First-principles data

| Crystal | Space group | Case | Theory | Calculated Eg [eV] | measured |
|---|---|---|---|---|---|
| Sc4Sr3O9 | R3 | - | r2SCAN+D3(BJ) | 4.09 | - |
| monoclinic HfO2 | P21/c | - | HSE06 | 5.62 | band gap = 6.0 eV (monoclinic, approximate) |
| SnCuNi2 | I4/mmm | +1% biaxial strain parallel to (001) | LDA+SOC | 0.00 | - |
| ordered Zr0.5Hf0.5C | R3m | - | PBEsol0 | 1.46 | - |
| ScLu2Li3S6 | P-31m | - | HSE06 | 2.72 | - |
| Co2Ni2AsP | Imma | - | HSE06 | 0.00 | - |
| In2Al2N2PAs | Cm | - | HSE06 | 0.00 | - |
| Co5TiS6 | P-31m | - | r2SCAN | 0.00 | - |
| In2AgAsTe2 | I-4m2 | - | HSE06 | 0.48 | - |
| MgCdSSe | P3m1 | - | DD-PBE0 | 2.57 | - |
| SrPb2O2I2 | C2/m | +3% biaxial strain in the (001) plane | DD-r2SCANH+SOC | 3.82 | - |
| ordered ZnS0.25Se0.5Te0.25 | R3m | - | HISS+SOC | 0.00 | - |
| Rh2YB2C | I4/mmm | - | HSE12 | 0.00 | - |
| GaRhRuZr | F-43m | +3.38% shear, axes [110] and [001] | PBEsol | 0.00 | - |
| Lu2O3 | P-3m1 | at 8 gigapascals | TM | 3.94 | Lu2O3 (Ia-3) at ambient pressure: band gap = 5.5 eV |
| Sc2Sr3O7 | I4/mmm | keeping the Ba3Sc2O7 lattice | optPBE-vdW | 0.00 | - |